Computed values

RbTmMgTe3 [Cmcm]; r2SCAN+rVV10; electron density of states mass: 0.62 m_e; effective density of conduction states at 300 K: 1.2e+19 per cm³; distance to the next conduction band: 0.24 eV; hole mass: 0.58 m_e; hole density of states mass: 0.88 m_e; effective density of valence states at 300 K: 2.1e+19 per cm³
C1 Re2 [#194]; r²SCAN; field gradient Vzz (Re): -14.8 ×10²¹ V/m²; field gradient's asymmetry (Re): 0.00; quadrupole coupling size (Re): 693 MHz; highest NQR line (Re): 208 MHz; field gradient Vzz (C): 0.14 ×10²¹ V/m²; field gradient's asymmetry (C): 0.00
Ga1 Sr8 Zn2 [#12]; r²SCAN; magnetisation: 0.025 T; spin polarisation at Fermi level: -79 %
K-phase YSiO2N [C2/c]; r²SCAN; shear modulus: 68.8 GPa; Young's modulus: 175 GPa; Poisson ratio: 0.27; density: 4.17 g/cm³; hydrostatic bulk modulus: 116 GPa; universal anisotropy index: 0.81
P2 Rh2 Sr1 [#154]; r²SCAN; bulk modulus: 124 GPa
As1 Ni1 Sb1 [#10]; r²SCAN; reflectance (450 nm): 61 %; reflectance (550 nm): 61 %; reflectance (633 nm): 59 %; reflectance (650 nm): 59 %
Mg2HfZrRh4 [P4/mmm]; r²SCAN; elastic constant (C11): 267 GPa; elastic constant (C12): 115 GPa; elastic constant (C13): 120 GPa; elastic constant (C33): 261 GPa; elastic constant (C44): 76.0 GPa; elastic constant (C66): 74.9 GPa
Cu2 K2 Te5 [#63]; r2SCAN+rVV10; electrons per atom (filled shells, K 3p): 6.0; band centre from the Fermi level (filled shells, K 3p): -14.33 eV; electrons per atom (filled shells, Cu 3d): 9.8; band centre from the Fermi level (filled shells, Cu 3d): -2.45 eV; electrons per atom (filled shells, Te 5s): 1.8; band centre from the Fermi level (filled shells, Te 5s): -11.28 eV